First-principles data

We ran DFT (PBEsol) on a single adsorbed Ru atom on Ru(0001) surface-alloyed with Mn to 25% of the top layer (remark: the same calculation in r2SCAN+rVV10 missed its lab check on metal adatoms; the added element's arrangement is assumed) and found that its E_ads (vs. isolated atom, negative = bound) is -6.397 eV.